DFT results

We ran r2SCAN meta-GGA on InGa3PSb2As (space group Pmm2) and found that its volume is 26.5 Å³ per atom.
We ran vdW-DF-cx on W2IrCo (space group I4/mmm) and found that its E_form is -0.13 eV per atom.
When Ca2Au2CoNiP4 (space group C222) is calculated with r2SCAN meta-GGA (remark: doubtful: two programs disagree under PBEsol), the net spin moment is 0.15 Bohr magnetons per atom.
When AgGaBr2I2 (space group P1) is calculated with DFT-LDA, the theoretical band gap is 2.31 eV.
When GaAl2P3 (space group P3m1) (uniaxial [0001] strain of +3%, laterally clamped) is calculated with HSE06@PBE, the theoretical direct band gap is 2.866 eV.
We ran r2SCAN+D3(BJ) on BaIn2SnO6 (space group R3) and found that its relative permittivity ε_r (electronic contribution, averaged over directions) is 4.315 and its long-wavelength refractive index n_∞ averaged over polarisation directions is 2.077.
When In (space group I4/mmm) (under uniaxial strain of -0.8% in the [110] direction) is calculated with HISS, the theoretical band gap is 0.00 eV. As measured, unstrained In (I4/mmm) has a band gap of 0 eV (a metal, no gap).
We ran HSE12s on Ti2N (space group P-3m1) and found that its mean density of states in a window of roughly ±0.2 eV centred on E_F is 0.681 states/eV per atom and its average v_F is 3.094 10⁵ m/s.
When Ta3IrNi2 (space group P4/mmm) is calculated with r2SCAN meta-GGA, the mean density of states in a window of roughly ±0.4 eV centred on E_F is 0.882 states/eV per atom and the ω_max(Γ) of the simulation cell is 214.3 cm^-1.
We ran r2SCAN meta-GGA on Zn5HgO6 (space group C2/m) and found that its E_form is -1.25 eV per atom.
When TlGa3Al2As6 (space group P3m1) is calculated with GFN1-xTB (tight binding), the c44 is 15.76 GPa, the Poisson's ratio ν_H in the Hill approximation is 0.315, the longitudinal wave speed c_L in a polycrystal is 3.991 km s⁻¹, the polycrystalline transverse sound velocity is 2.074 km s⁻¹ and the θ_D from the mean sound velocity is 237.0 K.
We ran DFT-LDA on SrCaMgAsP (space group Cmc2_1) and found that its hole effective mass (harmonic mean over directions) is 0.327 m_e.
When Sc3ZnAl2 (space group P4/mmm) is calculated with HSE06 hybrid DFT, the lowest ω_opt(Γ) (< 0 if imaginary) is 120.2 cm^-1.
When CsRbCaCl4 (space group I4mm) (+2.4% biaxial strain in the (001) plane) is calculated with r2SCAN meta-GGA, the strain-induced change in total energy is 5.316 meV per atom and the ⟨σ_∥⟩ (tension positive) is 0.964 GPa.
When YMn2Cd (space group R3m) is calculated with AM05 (remark: doubtful: a missing or small moment may come from starting with too little spin, or none), the net spin moment is 0.00 Bohr magnetons per atom.
We ran GW (G0W0@HSE06) on CdO (space group Pm-3n) and found that its theoretical direct band gap is 1.652 eV. As measured, CdO (rocksalt, Fm-3m) has a smallest direct gap of 2.3 eV (optical band gap).